a (11-23) grain boundary in Ru, second form, with S in hole 1 by LDA (SIESTA, on a learned potential's structure, single-ζ) → RA 0.658 fΩ m²
second structural variant of the Σ19(116) boundary in molybdenum with sulfur segregated to interstitial position 2 by r2SCAN (our DFT code, on a learned potential's structure) → RA 1.164 fΩ m²
Ru (10-14) grain boundary with O at interstitial site 1, substitutional C at the loose site and substitutional S at the tight site by r2SCAN (our DFT code, on a learned potential's structure) → RA 0.913 fΩ m²
vacancy-containing Cu Σ9(114) GB (host atom missing from the site with large free volume) by r2SCAN (our DFT code, on a learned potential's structure, mesh ang: 28, transmission mesh ang: 130) → RA 0.285 fΩ m²
Cu Σ3(111) grain boundary with C at interstitial site 1 (5-fold supercell) by r2SCAN (CP2K, on a learned potential's structure, mesh ang: 44, transmission mesh ang: 220) → RA 0.409 fΩ m²
Σ13(320) Rh grain boundary with N substituted at the tight site by LDA (CP2K, on a learned potential's structure) → RA 0.72 fΩ m²
N-doped Ir Σ19(331) grain boundary (interstitial site 1) by r2SCAN (our DFT code, on a learned potential's structure) → RA 0.742 fΩ m²
Mo Σ3(112) grain boundary with a vacancy at the loose site (2-fold supercell) by LDA (CP2K, on a learned potential's structure, grid ry: 600, mesh ang: 29, transmission mesh ang: 130) → RA 0.889 fΩ m²
Σ5(310) copper grain boundary with carbon segregated to both interstitial site 1 and the spacious substitutional site, and oxygen to interstitial site 2 by r2SCAN (CP2K, on a learned potential's structure) → RA 2.335 fΩ m²
a Σ5 twist (100) grain boundary in Cu with O for its tight atom by LDA (CP2K, on a learned potential's structure, mesh ang: 28, transmission mesh ang: 130) → RA 0.484 fΩ m²
Σ27(552) grain boundary in Mo (second configuration) with C at interstitial site 2 and substitutional C at the loose site by r2SCAN (our DFT code, on a learned potential's structure, mesh ang: 28, transmission mesh ang: 130) → RA 1.058 fΩ m²
a (11-23) grain boundary in Ru by LDA (CP2K, on a learned potential's structure) → RA 0.62 fΩ m²
Σ13(510) grain boundary in copper with sulfur segregated to interstitial site 1 by LDA (SIESTA, on a learned potential's structure, single-ζ) → RA 0.466 fΩ m²
(20-21) GB in Ru with S and O interstitials at sites 1 and 3 respectively by LDA (CP2K, on a learned potential's structure, f shell: True) → RA 0.879 fΩ m²
Σ13(320) grain boundary in molybdenum with oxygen segregated to interstitial site 1 by LDA (SIESTA, on a learned potential's structure, single-ζ) → RA 0.762 fΩ m²